First-principles data

With GGA-PBE, we obtain for the (010) surface of Ni2SiGe (Pmc21) (17.2 Å film) a mean NN distance of 2.310 Å, a z_max − z_min of the slab's atomic positions of 15.74 Å and a minimum atomic pair distance r_min of 2.232 Å.
With GGA-PBE, we obtain for the (11-20) CuPt-ordered In₀.₅Ga₀.₅As surface (4.2 Å film) an ionization energy of 5.08 eV.